DFT results

B3LYP gives scheelite HfGeO4 a lattice constant a of 4.888 Å and a lattice constant c of 10.633 Å. In the lab, it shows a = 4.85, c = 10.5 Å (scheelite).